DFT results

Calculations on In<sub>5</sub>AlAs<sub>6</sub> (#1) with r2SCAN yield an a-axis lattice constant of 4.272 Å, a b of 7.388 Å and a c lattice constant of 11.28 Å. With PBE, we obtain for TiNbAl<sub>6</sub> (#65) an a-axis lattice constant of 5.440 Å, a b of 8.644 Å and a c lattice constant of 5.440 Å.